compound	symmetry	theory	E_form [eV/atom]
AlGeO5Y	Pbam	r2SCAN	-3.02